Relaxed structures from a DFT study of the step H* + H* → H2(g) (at the two atoms of one dimer (Si-H and Si-H)) on otherwise clean Si0.25Ge0.75(001)-2×1

They can include metastable forms, forms that only their symmetry keeps from distorting, and reference structures, such as a clean host or a free molecule. Many lattices were held, and may come from another functional. Learned potentials proposed many of the starting structures, and made any amorphous part.

A slab (83 Ge, 34 H and 29 Si atoms), relaxed in r2SCAN+rVV10 with the first 64 atoms held:
146
Lattice="15.8444 0 0 0 15.8444 0 0 0 21" pbc="T T F"
H 1.981 0.81 4.75
H 5.942 0.81 4.75
H 9.903 0.81 4.75
H 13.864 0.81 4.75
H 1.981 3.152 4.75
H 5.942 3.152 4.75
H 9.903 3.152 4.75
H 13.864 3.152 4.75
H 1.981 4.771 4.75
H 9.903 4.771 4.75
H 13.864 4.771 4.75
H 1.981 7.113 4.75
H 9.903 7.113 4.75
H 13.864 7.113 4.75
H 1.981 8.732 4.75
H 5.942 8.732 4.75
H 9.903 8.732 4.75
H 1.981 11.074 4.75
H 5.942 11.074 4.75
H 9.903 11.074 4.75
H 9.903 12.693 4.75
H 13.864 12.693 4.75
H 9.903 15.035 4.75
H 13.864 15.035 4.75
H 5.942 4.809 4.782
H 5.942 7.075 4.782
H 13.864 8.77 4.782
H 13.864 11.036 4.782
H 1.981 12.731 4.782
H 5.942 12.731 4.782
H 1.981 14.997 4.782
H 5.942 14.997 4.782
Ge 1.981 1.981 5.75
Ge 5.942 1.981 5.75
Ge 9.903 1.981 5.75
Ge 13.864 1.981 5.75
Ge 1.981 5.942 5.75
Si 5.942 5.942 5.75
Ge 9.903 5.942 5.75
Ge 13.864 5.942 5.75
Ge 1.981 9.903 5.75
Ge 5.942 9.903 5.75
Ge 9.903 9.903 5.75
Si 13.864 9.903 5.75
Si 1.981 13.864 5.75
Si 5.942 13.864 5.75
Ge 9.903 13.864 5.75
Ge 13.864 13.864 5.75
Ge 0 1.981 7.151
Ge 3.961 1.981 7.151
Si 7.922 1.981 7.151
Ge 11.883 1.981 7.151
Ge 0 5.942 7.151
Si 3.961 5.942 7.151
Ge 7.922 5.942 7.151
Ge 11.883 5.942 7.151
Ge 0 9.903 7.151
Ge 3.961 9.903 7.151
Ge 7.922 9.903 7.151
Si 11.883 9.903 7.151
Ge 0 13.864 7.151
Ge 3.961 13.864 7.151
Si 7.922 13.864 7.151
Ge 11.883 13.864 7.151
Si 7.906 0.003 8.466
Ge 7.853 3.933 8.546
Ge 3.983 3.995 8.542
Ge 11.944 7.945 8.536
Ge 7.884 11.911 8.547
Si 11.907 11.855 8.491
Si 15.823 11.882 8.531
Ge 3.989 0 8.573
Ge 11.972 0.002 8.58
Si 15.827 0.004 8.552
Ge 11.893 3.957 8.578
Ge 15.768 3.962 8.563
Ge 0.025 7.922 8.582
Ge 3.994 7.894 8.554
Ge 7.906 7.919 8.567
Ge 3.947 11.881 8.577
Si 1.919 11.852 9.843
Si 1.961 15.83 9.823
Ge 9.887 15.798 9.826
Ge 9.856 3.943 9.894
Ge 1.947 3.983 9.864
Ge 9.939 7.945 9.888
Si 2.023 7.967 9.889
Ge 9.936 11.871 9.857
Ge 6.01 0 10.009
Si 13.936 0.028 10.019
Ge 13.894 7.918 10.045
Ge 13.846 11.891 9.954
Ge 13.832 3.926 10.092
Ge 5.914 3.973 10.077
Ge 5.959 7.917 10.061
Ge 5.923 11.894 10.057
Ge 1.975 1.944 11.201
Si 1.981 9.925 11.175
Si 9.884 9.912 11.216
Ge 1.986 13.848 11.179
Si 9.879 13.85 11.199
Ge 9.873 1.926 11.266
Ge 9.878 5.938 11.265
Ge 1.977 5.995 11.26
Ge 13.864 13.892 11.43
Si 13.865 1.926 11.463
Ge 5.905 1.968 11.513
Ge 13.918 5.94 11.535
Ge 5.967 9.909 11.512
Ge 13.878 9.925 11.467
Ge 5.966 13.881 11.521
Ge 5.981 5.953 11.558
Ge 11.762 9.861 12.75
Si 8.079 13.785 12.741
Ge 11.757 14.04 12.745
Si 3.825 1.849 12.769
Ge 11.828 1.834 12.804
Ge 0.046 2.09 12.791
Ge 11.817 6.006 12.835
Ge 3.835 9.822 12.76
Ge 0.137 9.969 12.769
Ge 8.083 9.986 12.801
Ge 0.08 13.707 12.807
Si 3.863 14.037 12.754
Ge 7.961 2.072 12.914
Si 0.113 5.83 12.852
Ge 8.063 5.902 12.903
Ge 3.89 6.079 12.876
Si 0.994 7.867 13.516
Si 8.92 15.835 13.535
Ge 2.973 3.939 13.6
Ge 2.987 11.965 13.568
Ge 10.81 11.955 13.571
Ge 0.987 15.829 13.598
Ge 10.886 3.918 13.659
Si 8.663 7.967 14.013
Si 11.061 7.953 14.031
Si 8.522 11.948 14.218
Ge 3.39 0.009 14.356
Ge 0.577 3.964 14.407
Ge 3.269 7.98 14.422
Ge 0.616 11.843 14.432
Ge 11.222 15.837 14.421
Ge 8.512 3.974 14.501
H 8.191 8.01 15.429
H 11.627 7.992 15.409

A slab (83 Ge, 34 H and 29 Si atoms), relaxed in rev-vdW-DF2 with the first 64 atoms held:
146
Lattice="15.8444 0 0 0 15.8444 0 0 0 21" pbc="T T F"
H 1.981 0.81 4.75
H 5.942 0.81 4.75
H 9.903 0.81 4.75
H 13.864 0.81 4.75
H 1.981 3.152 4.75
H 5.942 3.152 4.75
H 9.903 3.152 4.75
H 13.864 3.152 4.75
H 1.981 4.771 4.75
H 9.903 4.771 4.75
H 13.864 4.771 4.75
H 1.981 7.113 4.75
H 9.903 7.113 4.75
H 13.864 7.113 4.75
H 1.981 8.732 4.75
H 5.942 8.732 4.75
H 9.903 8.732 4.75
H 1.981 11.074 4.75
H 5.942 11.074 4.75
H 9.903 11.074 4.75
H 9.903 12.693 4.75
H 13.864 12.693 4.75
H 9.903 15.035 4.75
H 13.864 15.035 4.75
H 5.942 4.809 4.782
H 5.942 7.075 4.782
H 13.864 8.77 4.782
H 13.864 11.036 4.782
H 1.981 12.731 4.782
H 5.942 12.731 4.782
H 1.981 14.997 4.782
H 5.942 14.997 4.782
Ge 1.981 1.981 5.75
Ge 5.942 1.981 5.75
Ge 9.903 1.981 5.75
Ge 13.864 1.981 5.75
Ge 1.981 5.942 5.75
Si 5.942 5.942 5.75
Ge 9.903 5.942 5.75
Ge 13.864 5.942 5.75
Ge 1.981 9.903 5.75
Ge 5.942 9.903 5.75
Ge 9.903 9.903 5.75
Si 13.864 9.903 5.75
Si 1.981 13.864 5.75
Si 5.942 13.864 5.75
Ge 9.903 13.864 5.75
Ge 13.864 13.864 5.75
Ge 0 1.981 7.151
Ge 3.961 1.981 7.151
Si 7.922 1.981 7.151
Ge 11.883 1.981 7.151
Ge 0 5.942 7.151
Si 3.961 5.942 7.151
Ge 7.922 5.942 7.151
Ge 11.883 5.942 7.151
Ge 0 9.903 7.151
Ge 3.961 9.903 7.151
Ge 7.922 9.903 7.151
Si 11.883 9.903 7.151
Ge 0 13.864 7.151
Ge 3.961 13.864 7.151
Si 7.922 13.864 7.151
Ge 11.883 13.864 7.151
Si 7.906 0.003 8.472
Si 11.908 11.847 8.505
Ge 3.982 0.001 8.618
Ge 11.977 0.002 8.626
Si 15.827 0.005 8.577
Ge 7.846 3.928 8.584
Ge 3.982 4.002 8.574
Ge 11.887 3.956 8.62
Ge 15.761 3.962 8.608
Ge 0.037 7.921 8.622
Ge 3.988 7.887 8.591
Ge 7.91 7.918 8.608
Ge 11.945 7.95 8.572
Ge 3.94 11.881 8.614
Ge 7.889 11.917 8.583
Si 15.834 11.882 8.562
Ge 1.95 3.984 9.946
Si 1.916 11.85 9.909
Ge 9.955 11.866 9.921
Si 1.942 15.828 9.884
Ge 9.866 15.788 9.886
Ge 9.848 3.935 9.977
Ge 9.943 7.947 9.975
Si 2.024 7.973 9.97
Ge 13.845 11.891 9.985
Si 13.954 0.031 10.068
Ge 5.908 3.977 10.148
Ge 5.958 7.916 10.126
Ge 13.9 7.918 10.107
Ge 5.921 11.898 10.117
Ge 6.027 15.843 10.056
Ge 13.823 3.919 10.168
Ge 1.971 1.929 11.31
Si 1.983 9.932 11.265
Si 9.889 9.921 11.323
Si 9.869 13.843 11.288
Ge 1.983 13.85 11.272
Ge 9.86 1.907 11.387
Ge 9.89 5.931 11.391
Ge 1.986 6.003 11.382
Si 13.867 1.907 11.539
Ge 13.884 9.938 11.546
Ge 13.864 13.893 11.494
Ge 5.9 1.96 11.603
Ge 13.934 5.942 11.633
Ge 5.972 9.913 11.603
Ge 5.971 13.888 11.611
Ge 5.991 5.959 11.663
Ge 11.756 14.076 12.848
Si 3.828 1.828 12.892
Ge 11.845 1.798 12.927
Ge 0.022 2.105 12.92
Ge 3.834 9.811 12.879
Ge 11.772 9.872 12.878
Ge 0.142 9.979 12.887
Ge 8.087 10.019 12.933
Ge 0.066 13.68 12.932
Si 8.083 13.774 12.851
Si 3.868 14.073 12.863
Si 0.112 5.815 12.993
Ge 11.844 6.011 12.989
Ge 3.909 6.11 13.037
Ge 7.936 2.083 13.072
Ge 8.065 5.893 13.061
Ge 2.966 3.936 13.741
Si 1 7.858 13.651
Ge 2.977 11.987 13.696
Ge 10.78 11.98 13.718
Ge 0.992 15.826 13.744
Si 8.925 15.829 13.668
Ge 10.886 3.902 13.818
Si 8.659 7.986 14.162
Si 11.062 7.966 14.187
Si 8.457 11.977 14.424
Ge 3.436 0.01 14.555
Ge 0.538 3.963 14.609
Ge 3.28 8.008 14.641
Ge 0.585 11.833 14.633
Ge 11.243 15.827 14.632
Ge 8.481 3.973 14.73
H 8.18 8.038 15.59
H 11.643 8.019 15.574

A slab (83 Ge, 34 H and 29 Si atoms), relaxed in PBEsol with the first 64 atoms held:
146
Lattice="15.8444 0 0 0 15.8444 0 0 0 21" pbc="T T F"
H 1.981 0.81 4.75
H 5.942 0.81 4.75
H 9.903 0.81 4.75
H 13.864 0.81 4.75
H 1.981 3.152 4.75
H 5.942 3.152 4.75
H 9.903 3.152 4.75
H 13.864 3.152 4.75
H 1.981 4.771 4.75
H 9.903 4.771 4.75
H 13.864 4.771 4.75
H 1.981 7.113 4.75
H 9.903 7.113 4.75
H 13.864 7.113 4.75
H 1.981 8.732 4.75
H 5.942 8.732 4.75
H 9.903 8.732 4.75
H 1.981 11.074 4.75
H 5.942 11.074 4.75
H 9.903 11.074 4.75
H 9.903 12.693 4.75
H 13.864 12.693 4.75
H 9.903 15.035 4.75
H 13.864 15.035 4.75
H 5.942 4.809 4.782
H 5.942 7.075 4.782
H 13.864 8.77 4.782
H 13.864 11.036 4.782
H 1.981 12.731 4.782
H 5.942 12.731 4.782
H 1.981 14.997 4.782
H 5.942 14.997 4.782
Ge 1.981 1.981 5.75
Ge 5.942 1.981 5.75
Ge 9.903 1.981 5.75
Ge 13.864 1.981 5.75
Ge 1.981 5.942 5.75
Si 5.942 5.942 5.75
Ge 9.903 5.942 5.75
Ge 13.864 5.942 5.75
Ge 1.981 9.903 5.75
Ge 5.942 9.903 5.75
Ge 9.903 9.903 5.75
Si 13.864 9.903 5.75
Si 1.981 13.864 5.75
Si 5.942 13.864 5.75
Ge 9.903 13.864 5.75
Ge 13.864 13.864 5.75
Ge 0 1.981 7.151
Ge 3.961 1.981 7.151
Si 7.922 1.981 7.151
Ge 11.883 1.981 7.151
Ge 0 5.942 7.151
Si 3.961 5.942 7.151
Ge 7.922 5.942 7.151
Ge 11.883 5.942 7.151
Ge 0 9.903 7.151
Ge 3.961 9.903 7.151
Ge 7.922 9.903 7.151
Si 11.883 9.903 7.151
Ge 0 13.864 7.151
Ge 3.961 13.864 7.151
Si 7.922 13.864 7.151
Ge 11.883 13.864 7.151
Si 7.904 0.003 8.463
Ge 11.946 7.948 8.546
Si 11.908 11.852 8.492
Si 15.825 11.882 8.537
Ge 3.989 0.001 8.586
Ge 11.977 0.002 8.592
Si 15.828 0.004 8.554
Ge 7.846 3.931 8.557
Ge 3.985 3.998 8.551
Ge 11.891 3.956 8.591
Ge 15.762 3.961 8.576
Ge 0.031 7.922 8.594
Ge 3.995 7.891 8.564
Ge 7.907 7.919 8.58
Ge 3.943 11.881 8.587
Ge 7.884 11.914 8.558
Si 1.954 15.83 9.834
Ge 9.879 15.792 9.838
Ge 9.851 3.937 9.919
Ge 1.947 3.986 9.886
Ge 9.941 7.947 9.915
Si 2.025 7.972 9.913
Si 1.916 11.85 9.859
Ge 9.943 11.87 9.875
Ge 6.018 0.001 10.022
Si 13.946 0.03 10.027
Ge 13.845 11.893 9.957
Ge 13.828 3.922 10.116
Ge 5.91 3.975 10.101
Ge 5.958 7.917 10.082
Ge 13.899 7.918 10.062
Ge 5.92 11.898 10.074
Ge 1.974 1.939 11.23
Si 1.979 9.929 11.202
Si 9.885 9.917 11.249
Ge 1.982 13.85 11.2
Si 9.873 13.849 11.224
Ge 9.867 1.914 11.303
Ge 9.883 5.934 11.305
Ge 1.979 6 11.296
Ge 13.864 13.896 11.44
Si 13.868 1.916 11.479
Ge 5.904 1.965 11.54
Ge 5.965 9.912 11.536
Ge 13.881 9.932 11.482
Ge 5.963 13.887 11.546
Ge 13.927 5.939 11.561
Ge 5.985 5.956 11.591
Si 3.824 1.831 12.801
Ge 11.837 1.808 12.834
Ge 0.04 2.098 12.824
Ge 3.832 9.814 12.791
Ge 11.768 9.868 12.78
Ge 0.136 9.973 12.799
Ge 8.082 10.007 12.837
Ge 0.075 13.686 12.836
Si 8.077 13.774 12.767
Si 3.859 14.066 12.778
Ge 11.756 14.073 12.766
Si 0.114 5.809 12.892
Ge 11.829 6.008 12.877
Ge 3.892 6.098 12.923
Ge 7.954 2.08 12.962
Ge 8.066 5.892 12.953
Si 1.015 7.856 13.512
Si 8.946 15.833 13.533
Ge 2.954 3.938 13.61
Ge 2.965 11.979 13.567
Ge 10.783 11.975 13.57
Ge 1.005 15.823 13.608
Ge 10.869 3.906 13.668
Si 8.664 7.977 14.042
Si 11.055 7.96 14.061
Si 8.501 11.962 14.281
Ge 3.399 0.012 14.421
Ge 0.569 3.956 14.468
Ge 3.266 7.993 14.487
Ge 0.609 11.836 14.486
Ge 11.227 15.836 14.489
Ge 8.511 3.971 14.569
H 8.204 8.024 15.477
H 11.624 8.005 15.454
